At the ωB97M-V//ωB97X-D3(BJ) level, the gas-phase dissociative electron attachment e⁻ + P(tBu)Cl2 → P(tBu)Cl + Cl⁻ (remark: not checked against measurements) shows a 0 K thermochemical threshold energy of -0.03 eV.

According to rev-vdW-DF2, the AbbA BccB stacking configuration of a parallel InSe bilayer (biaxial strain ε = -4%, site order: bottom to top, uppercase = anion) (remark: not checked against measurements) has a potential step ΔV (upper minus lower vacuum) of -17.0 mV, a frequency of the shearing vibration between rigid layers of 11.8 cm⁻¹, an interlayer breathing mode frequency in the rigid-layer approximation of 22.7 cm⁻¹ and a difference in mean electrostatic potential at the atomic sites (upper layer minus lower) of -16.4 mV.

According to ωB97X-D3(BJ), gaseous Co(NMe2)⁻ (quartet, anion of: (dimethylamido)cobalt) has a Hirshfeld charge of the cobalt atom of -0.49 e, a Hirshfeld charge on the NMe2 ligand of -0.51 e, a Hirshfeld atomic spin population of cobalt of 2.88 and a Hirshfeld ρ_spin(NMe₂) of 0.12.

According to PBEsol ΔSCF on r²SCAN+rVV10 geometries, a surface Hf atom (bonded to 7 O; 2.6 Å below the adsorbate-free surface's top heavy atom) beside intact adsorbed Zr(NMe2)4 on a-HfO₂ (6.7 OH/nm²) (at a coverage of 0.84/nm²) (remark: its lab check passed, but had no case like this; one small patch, and a learned potential made the glass; its calibration, in a metal, may not carry over; at best metastable, as a reacted form is lower; a bond of the surface opens; less sure for a transition metal in a compound) has a Hf 4f7/2 BE (vs. E_vac of the adsorbate-free surface, one-point calibration to experiment) of 20.69 eV.

According to HSE, the Sb(Si) defect in disilicon dinitride oxide (#36) (remark: a charge may not be stable; the host's gap may be too narrow; this method missed its lab check) has a (+/0) donor level above the valence band of 3.19 eV, a (+/0) donor level below the conduction band of 3.41 eV, a (0/-) acceptor level above the valence band of 3.27 eV and a (0/-) acceptor level below the conduction band of 3.33 eV.

According to HSE06 + Boltzmann transport with a constant relaxation time, NaTl-type CdLi (#227) (r²SCAN geometry) (remark: the same calculation in r2SCAN missed its lab check on Hall coefficients for a constant mean free path) has an ordinary RH at 295 K (low-field limit, negative if electron-like) of 1.09 ×10⁻¹⁰ m³/C.

At the optB88-vdW//rev-vdW-DF2 level, Ta(NH2)(HI)I adsorbed on N-terminated ε-TaN(10-11) (remark: the same calculation in rev-vdW-DF2 missed its lab check; some starts fell apart, so it may be short-lived) shows a formation energy w.r.t. Ta(s) + HI(g) + NH₃(g) + H₂(g) of -4.13 eV.

At the transition-state theory on rev-vdW-DF2//r²SCAN+rVV10 level, the reaction [CHO2]* + Mo(CO)6 → [CHO2]Mo(CO)5* + CO at a full inhibitor layer of HCOOH (bound by HCOOH + OH* → CHO2* + H2O; 4.5 per nm²) on amorphous Al2O3 with 7.2 OH per nm² (1.11 nm² cell, gas at 10 Pa) (remark: not checked against measurements; one patch of a glass that a learned potential made; the slab has a lower form; with estimated vibrations) shows a log₁₀ of the net reaction rate per surface site (s⁻¹) at 150 °C, side reactions ignored of -10.8, a log₁₀ of the net reaction rate per surface site (s⁻¹) at 250 °C, side reactions ignored of -8.7 and a log₁₀ of the net reaction rate per surface site (s⁻¹) at 350 °C, side reactions ignored of -7.2.